First-principles data

Compound, System, Method, Remark, ¹⁷O QCC (C_Q) [MHz]
a-InGaZnO4 cooled at a rate of 270 × 10¹² K/s, "O atom (bonded to 1 In and 2 Ga; 3.19 Å from the defect) at an O vacancy (charge 0; the missing O was bonded to 1 In, 1 Ga and 2 Zn; nearest metals In at 1.6 Å, Zn at 1.8 Å, Ga at 2.3 Å, Zn at 2.8 Å and Ga at 3.4 Å)", LAK on r2SCAN geometries, such values missed their lab check; a learned potential made the glass, 4.35
amorphous Ga-Zn oxide (Ga:Zn = 1:5), "O atom (bonded to 3 Zn; 2.53 Å from the defect) at interstitial H (charge -1; as H on metal; nearest metals Zn at 1.6 Å, Zn at 1.7 Å, Zn at 3.2 Å, Zn at 3.2 Å and Zn at 3.2 Å)", HSE06 on r2SCAN geometries, such values missed their lab check; a learned potential made the glass; usually not the lowest form at this charge, 4.25